{"compound": "amorphous InGaZnO4 quenched at 3 K/ps", "system": "In atom (bonded to 5 O; 2.27 Å from the defect) at an O vacancy (charge +2; the missing O was bonded to 1 In, 1 Ga and 1 Zn; nearest metals Ga at 2.2 Å, In at 2.3 Å, Zn at 2.3 Å, Zn at 2.7 Å and Zn at 3.2 Å)", "method": "LAK on r2SCAN geometries", "remark": "such values missed their lab check, which had only other elements; a learned potential made the glass", "indium-115 quadrupolar coupling C_Q [MHz]": 233}